HSE06 predicts that a neutral Ca vacancy (8-fold site) in Ca3MgAg2 (P4/mmm) (24-atom cell) has a density of states within about 0.4 eV of the Fermi level of 0.577 states/eV per atom. EAM (force field) gives the intermetallic CoPd<sub>3</sub>Ni<sub>4</sub>(100) surface (I4/mmm) (7.4 Å film) a surface energy of 1.69 J/m2. WC predicts that the Cd<sub>Zn</sub> defect in antiperovskite ZnCo<sub>3</sub>C (25% Cd) has a density of states within about 0.4 eV of the Fermi level of 0.990 states/eV per atom, a spin polarisation near the Fermi level of -26.55 %, a net spin moment of the cell of 4.117 μB and a largest spin moment on one atom of 0.376 μB. vdW-DF-cx predicts that the niobium selenide NbSe<sub>2</sub> (P6<sub>3</sub>/mmc) has a density of states within about 0.4 eV of the Fermi level of 0.639 states/eV per atom. rev-vdW-DF2 gives AgNCO (P2<sub>1</sub>/m) a bulk modulus of 18 GPa. LDA predicts that a free-standing 2D crystal of niobium rhodium sulfide Nb<sub>2</sub>RhS<sub>6</sub> (C2/m) (2 layers) has a calculated band gap of 0.00 eV. r²SCAN gives the Te<sub>Sb</sub> defect (site 3 of 3) in Ga<sub>7</sub>As<sub>2</sub>Sb<sub>5</sub> (I-4m2) (1 in 10) a lattice constant a of 4.276 Å, a mean distance from the doped site to its 4 nearest neighbours of 2.740 Å and a change in volume per atom of 1.391 %. SOGGA predicts that a sheet of V2MnBr6 (C2/m) (1 layer) (remark: not the ground state) has a largest spin moment on one atom of 4.428 μB. PBEsol predicts that CaPtGe (P-62m) has an elastic constant C33 of 150.0 GPa, an elastic constant C44 of 48.23 GPa, a Poisson's ratio (Hill average) of 0.331, a longitudinal speed of sound in a polycrystal of 4.060 km/s, a transverse speed of sound in a polycrystal of 2.039 km/s and an elastic Debye temperature of 255.0 K. PBEsol gives Er substituting for In in InGa5P3As3 (P3m1) (1 in 4) (remark: doubtful) a net spin moment of the cell of 2.834 μB and a largest spin moment on one atom of 2.633 μB. optPBE-vdW gives LaAg3Zn2 (P63/mmc) (remark: doubtful: it includes the strain energy of another functional's geometry) a formation energy of -0.23 eV/atom. HSE06 gives intermetallic WRu<sub>2</sub>Ir (Cmcm) a density of states within about 0.4 eV of the Fermi level of 0.396 states/eV per atom.